DFT results

1. CuAlSeS (I2_12_12_1, no. 24): r2SCAN formation energy per atom -0.85 eV/atom